First-principles data

r²SCAN+D3(BJ) gives a neutral Sc vacancy defect (site 5 of 6) in GaSc6YN8 in Pmm2 (calculated in a cell of 32 atoms) (remark: doubtful: the moment doesn't fit the electron count, so bands are partly filled on this k-mesh) a net spin moment of the cell of 2.251 μB and a largest spin moment on one atom of 0.433 μB. r²SCAN gives the (100) surface of ZrIn2Ga in I4/mmm (6.1 Å film) a surface energy of 1.30 J/m². r²SCAN gives CdSiAsP in I212121 a mean electron effective mass of 0.29 electron masses. HSE06 predicts that Sc substituting for Ta in monoclinic LaTaO4 in P21/c (1 in 4) has a calculated widest gap near the Fermi level of 2.926 eV, a calculated gap between filled and empty levels of 1.935 eV, a net spin moment of the cell of 2 μB and a largest spin moment on one atom of 0.795 μB. r²SCAN predicts that vanadium at the Hf position (site 2 of 2) in Ti3ZrHf2N6 in P3m1 (site fraction 1/8) has a lattice constant a of 3.036 Å, a lattice constant c of 15.84 Å, a mean distance from the doped site to its 6 nearest neighbours of 2.178 Å and a change in volume per atom of -1.204 %. r²SCAN gives V3C2Si in P63/mmc a lattice constant a of 2.922 Å and a lattice constant c of 16.96 Å. r²SCAN predicts that Ni at the Cr position in CrSbSe3 (chromium antimony triselenide) in Pnma (site fraction 1/8) has a net spin moment of the cell of 22 μB and a largest spin moment on one atom of 3.068 μB. HSEsol+SOC predicts that GaAuZr (110) in Pnma (5.2 Å thick layer) has a calculated band gap of 0.00 eV. HSE06 gives P substituting for S (site 3 of 5) in a sheet of Mo3S5Te (1 in 15) (remark: doubtful) an electron affinity of 4.87 eV. r²SCAN+SOC gives neutral Ge on the Te site (site 2 of 2) in Sc8Ge3BiTe4 in R-3m (relative to the pure elements, supercell of 32 atoms) (remark: doubtful: it includes the strain energy of another functional's geometry) a formation energy of 1.92 eV. PBEsol predicts that W2Zr in P63/mmc has an elastic constant C33 of 347.5 GPa, an elastic constant C44 of 68.97 GPa, a Poisson's ratio (Hill average) of 0.333, a longitudinal speed of sound in a polycrystal of 4.921 km/s, a transverse speed of sound in a polycrystal of 2.464 km/s and an elastic Debye temperature of 313.0 K. HSE06 gives a neutral Ca vacancy defect in RhCa2 in I4/mcm (24-atom cell, Ca-rich growth conditions) (remark: doubtful: it includes the strain energy of another functional's geometry) a formation energy of 1.92 eV.